{"compound": "MnCN2", "space_group": "R-3m", "method": "r2SCAN shifted to the HSE06 gap", "onset of direct absorption at 1 per μm [eV]": 3.86, "calculated onset above band gap [eV]": 0.54, "onset of direct absorption at 10 per μm [eV]": 4.31, "direct absorption at 589 nm [per μm]": 0.00, "efficiency of an ideal solar cell 0.5 μm thick by direct absorption [%]": 0.1}
{"compound": "CsLiRuCl6", "space_group": "P312", "method": "DFT-HSE06", "calculated least direct gap [eV]": 1.82}
{"compound": "AgPd4O8", "space_group": "R-3m", "method": "DFT-r2SCAN", "states at the Fermi level [per eV per atom]": 0.18}
{"compound": "C7H4N3OTl", "space_group": "P-1", "method": "DFT-HSE06", "calculated band gap [eV]": 2.90}
{"compound": "BaSrV4N8", "space_group": "P-31m", "method": "DFT-HSE06", "calculated band gap [eV]": 2.27}
{"compound": "Cr2ZrO8", "space_group": "Pmn21", "method": "DFT-r2SCAN", "energy of formation [eV per atom]": -2.27}
{"compound": "C10H22MgO2", "space_group": "C2/c", "method": "r2SCAN+rVV10", "field gradient Vzz (Mg) [×10²¹ V/m²]": -4.98, "field gradient's asymmetry (Mg)": 0.19, "quadrupole coupling size (Mg) [MHz]": 24.0, "highest NQR line (Mg) [MHz]": 7.14, "field gradient Vzz (O) [×10²¹ V/m²]": -18.7, "field gradient's asymmetry (O)": 0.74}
{"compound": "BaCo2Ge2", "space_group": "Fddd", "method": "DFT-r2SCAN", "log moment slope with log volume": 3.09, "hydrostatic bulk modulus [GPa]": 74.6}